DFT results

We ran r2SCAN+rVV10 on K$_2$Na$_4$O$_3$ (space group P$\bar{3}$m1) and found that its magnetic moment is 0.00 μB per atom.
We ran PBE on RbTlF$_4$ (space group I4$_1$/amd) and found that its magnetic moment is 0.00 μB per atom.
We ran r2SCAN on Cs$_2$BiNbO$_6$ (space group C2/m) and found that its magnetic moment is 0.00 μB per atom.
We ran HSEsol on KLiAl2Se4 (space group I-4) and found that its magnetic moment is 0.00 μB per atom.
When PbFe$_2$Se$_4$ (space group I4/m) is calculated with r2SCAN+rVV10, the magnetic moment is 0.00 μB per atom.
We ran r2SCAN on CaCdC (space group F$\bar{4}$3m) and found that its magnetic moment is 0.00 μB per atom.
When Ti$_8$H$_9$ (space group Fm$\bar{3}$m) is calculated with r2SCAN, the magnetic moment is 0.00 μB per atom.
When FeVSiO$_5$ (space group C2/c) is calculated with r2SCAN+U, the magnetic moment is 0.38 μB per atom.
We ran r2SCAN on Ca3WO6 (space group R3) and found that its magnetic moment is 0.00 μB per atom.
We ran r2SCAN+rVV10 on K2OsTaO6 (space group Imma) and found that its magnetic moment is 0.00 μB per atom.
When Cr$_2$OSe$_2$ (space group I4/mmm) is calculated with r2SCAN+rVV10, the magnetic moment is 0.00 μB per atom.
When Ba2CuHgO4 (space group P4/mmm) is calculated with r2SCAN+rVV10, the magnetic moment is 0.00 μB per atom.
We ran r2SCAN on LaRe$_4$B$_4$ (space group P4$_2$/n) and found that its magnetic moment is 0.00 μB per atom.
We ran PBE on Co$_3$P (space group I$\bar{4}$) and found that its magnetic moment is 0.72 μB per atom.
When Cs2Rb2KF5 (space group P42/m) is calculated with PBEsol, the magnetic moment is 0.00 μB per atom.
We ran PBE on PbNi(SeO$_3$)$_2$ (space group Cmc2$_1$) and found that its magnetic moment is 0.00 μB per atom.
When tetragonal CsSrCl$_3$ is calculated with r2SCAN+rVV10, the magnetic moment is 0.00 μB per atom.
We ran r2SCAN on Mn2OsIr3Ga2 (space group P-4m2) and found that its magnetic moment is 0.00 μB per atom.
We ran r2SCAN on LiCoGe (space group Pnma) and found that its magnetic moment is 0.00 μB per atom.
When Cr$_5$O$_6$F$_6$ (space group C2/m) is calculated with r2SCAN+U, the magnetic moment is 0.71 μB per atom.
When PaPS (space group I4/mmm) is calculated with r2SCAN+rVV10, the magnetic moment is 0.00 μB per atom.
When Ca$_2$MgAg (space group Fm$\bar{3}$m) is calculated with r2SCAN, the magnetic moment is 0.00 μB per atom.
When Li3VO4·8H2O (space group P1) is calculated with r2SCAN+rVV10, the magnetic moment is 0.00 μB per atom.
We ran r2SCAN on In$_2$SnS$_4$ (space group Fd$\bar{3}$m) and found that its magnetic moment is 0.00 μB per atom.